Simulation summary

Formula & System & Theory & Closest Ga-In approach in the cell [Å] & Closest In-In approach in the cell [Å] \\
\hline
As$_2$GaIn & As recoil, CuAu-type ordered zincblende, Ga_2In_2 first-neighbour shell, 144 atoms, T = 0 K, direction [0.53 -1 -0.79] at 57° to the closest bond, passing 1.5 Å from the In atom 4.7 Å ahead, one MD run with a 11.9 eV recoil & r²SCAN molecular dynamics & 2.61 & 3.18 \\